r2SCAN gives La2GeB2O8 (#60) a field gradient Vzz (La) of 17.4 ×10²¹ V/m², a field gradient's asymmetry (La) of 0.52, a quadrupole coupling size (La) of 86.6 MHz, a highest NQR line (La) of 18.0 MHz, a field gradient Vzz (Ge) of -5.33 ×10²¹ V/m² and a field gradient's asymmetry (Ge) of 0.02.
r2SCAN predicts that La8FeSn2 (C2/m) has a field gradient Vzz (Fe) of 8.17 ×10²¹ V/m², a field gradient's asymmetry (Fe) of 0.24, a field gradient Vzz (Sn) of -4.23 ×10²¹ V/m² and a field gradient's asymmetry (Sn) of 0.85.
r2SCAN gives YMg6Zr (#187) a field gradient Vzz (Y) of 2.19 ×10²¹ V/m², a field gradient's asymmetry (Y) of 0.00, a field gradient Vzz (Zr) of 3.84 ×10²¹ V/m², a field gradient's asymmetry (Zr) of 0.00, a quadrupole coupling size (Zr) of 16.3 MHz and a highest NQR line (Zr) of 4.90 MHz.
r²SCAN+rVV10 gives KSO2Br (Pmmn) a field gradient Vzz (O) of -9.38 ×10²¹ V/m², a field gradient's asymmetry (O) of 0.66, a quadrupole coupling size (O) of 5.81 MHz and a highest NQR line (O) of 1.63 MHz.